DFT results

Formula & Symmetry & System & Method & Surface energy σ [J m⁻²] \\
\hline
Ti6VO12 & R-3 & (10-10) surface & DFT (r2SCAN) & 1.12 \\
TiWTc2 & Fm-3m & (211) surface & DFT (r2SCAN) & 3.40 \\
(001)-oriented tetragonal Cu₃Au₄ surface & I4/mmm & - & DFT (r2SCAN) & 0.99 \\
(221)-oriented tetragonal CaPd₄Sn₂ surface & P4₂/mnm & - & DFT (r2SCAN) & 1.03 \\
(111̄)-oriented triclinic Sr₈CeZr₇O₂₄ surface & P1̄ & - & DFT (r2SCAN) & 1.25 \\
Co14Al & P42/mnm & (110) surface & DFT (r2SCAN) & 2.25 \\
(110)-oriented cubic BaMg₁₂Cd₃Te₁₆ surface & I4̄3m & - & DFT (r2SCAN) & 0.32 \\
(111)-oriented tetragonal CaMg₈Pd₄ surface & I4/mmm & - & DFT (r2SCAN) & 1.01 \\
(112̄1)-oriented hexagonal EuZn₅ surface & P6/mmm & - & r2SCAN+rVV10 & 1.26 \\
(001)-oriented tetragonal SrTa₂Nb₂O₆ surface & P4/mmm & - & DFT (r2SCAN) & 1.27 \\
(210)-oriented cubic Mo₃Re₂C surface & P4₁32 & - & DFT (r2SCAN) & 2.92 \\
(110)-oriented tetragonal Cd₅Al₂Te₈ surface & I4̄m2 & - & r2SCAN+rVV10 & 0.49 \\